Calculated properties

| Formula | Space group | Case | Method | Remark | Result |
|---|---|---|---|---|---|
| La3BiO | R-3m | S substituting for O, 1 in 9 | MS0 | - | DOS near EF (about ±0.4 eV) 1.029 states/eV per atom |
| Ti2Cr2AlC3 | P63/mmc, #194 | - | PBEsol | - | DOS near EF (about ±0.4 eV) 0.556 states/eV per atom; spin polarization near EF 18.52 %; maximum site-projected spin moment 0.790 Bohr magnetons |
| HfWN | P3m1, #156 | neutral antisite W on the Hf sublattice (WHf), 27 atoms per supercell | vdW-DF3-opt1 | - | DOS near EF (about ±0.4 eV) 0.414 states/eV per atom |
| ordered CuS0.5Te0.5 | I-42d, #122 | neutral antisite S on the Cu sublattice (SCu), 32 atoms per supercell | PBEsol | - | DOS near EF (about ±0.4 eV) 0.611 states/eV per atom |
| Nb5Cu4Si4 | I4/m | - | LDA | - | DOS near EF (about ±0.4 eV) 0.345 states/eV per atom |
| Pt2Zn3Sn2 | P63/mmc, #194 | As on the Sn site (AsSn), 1 in every 12 substituted | optPBE-vdW | - | DOS near EF (about ±0.4 eV) 0.279 states/eV per atom |
| La2PdSi3 | P6/mmm, #191 | Pb on the Si site (PbSi), 1 in every 12 substituted | optB88-vdW | - | DOS near EF (about ±0.4 eV) 0.434 states/eV per atom |
| La2AuGe | P4/mmm, #123 | Pt on the Au site (PtAu), 1 in every 8 substituted | AM05 | - | DOS near EF (about ±0.4 eV) 0.793 states/eV per atom |
| Ti4CrC2N3 | R3m, #160 | F on the N site (FN) (site 1 of 3), 1 in every 12 substituted | PBEsol | - | DOS near EF (about ±0.4 eV) 0.354 states/eV per atom; spin polarization near EF 2.07 %; maximum site-projected spin moment 2.050 Bohr magnetons |
| Y7Co2Te2 | Imm2, #44 | - | LDA | - | DOS near EF (about ±0.4 eV) 0.939 states/eV per atom |
| BaMnIn3 | Pm-3m, #221 | - | PBEsol | - | DOS near EF (about ±0.4 eV) 0.547 states/eV per atom; spin polarization near EF 8.71 %; shear modulus (VRH average) 32.25 GPa; VRH-averaged elastic modulus E 80.62 GPa; c11 147.5 GPa; c12 6.74 GPa |
| Mg3Ag3Sn | P63/m, #176 | neutral Sn vacancy defect (VSn), 28 atoms per supercell | r2SCAN | - | DOS near EF (about ±0.4 eV) 0.311 states/eV per atom |
| Ta3B4 | Immm, #71 | Se on the B site (SeB) (9-fold site), 1 in every 20 substituted | PBEsol | - | DOS near EF (about ±0.4 eV) 0.311 states/eV per atom |
| ikunolite (Bi4S3) | - | Te on the S site (TeS) (6-fold site), 1 in every 12 substituted | OFR2 | - | DOS near EF (about ±0.4 eV) 0.193 states/eV per atom |
| Ru2Co3Al5 | P4/mmm, #123 | neutral antisite Ru on the Co sublattice (RuCo) (14-fold site), 40 atoms per supercell | GAM | doubtful | DOS near EF (about ±0.4 eV) 0.608 states/eV per atom |
| Sr3Pd4Sn7 | P-1 | - | r2SCAN | - | DOS near EF (about ±0.4 eV) 0.422 states/eV per atom |